Simulation summary

an O vacancy near the interface of amorphous HfO2 on monolayer WSe2, 3.2 Å into the amorphous HfO2 from interface 1, at a site bonded to 3 Hf by r2SCAN+rVV10 (remark: one site in one model; a nearby site is lower; a lower state of another sort isn't counted; the defect moves or rebonds away from this site; a lower structure may be missing; the same calculation in HSE06 missed its lab check) → (+2/+1) charge transition level above the VBM of monolayer WSe2 1.12 eV
an O vacancy with added N near the interface of amorphous Al2O3 on monolayer WSe2, 1.7 Å into the amorphous Al2O3 from interface 1 by HSE06+D3(BJ) (remark: one site in one model; one charge is only metastable; this method missed its lab check) → (+1/0) charge transition level above the VBM of monolayer WSe2 -0.31 eV, (0/-1) charge transition level above the VBM of monolayer WSe2 -0.25 eV
interstitial H near the interface of h-BN on monolayer WSe2, 3.3 Å into the h-BN from interface 2, bonded to 1 N at charge +1, bonded to 2 B at charge -1 by r2SCAN+rVV10 (remark: one site in one model; includes a wider rearrangement of the stack; not converged with the cell's size; the same calculation in HSE06 missed its lab check) → (+1/-1) charge transition level above the VBM of monolayer WSe2 1.18 eV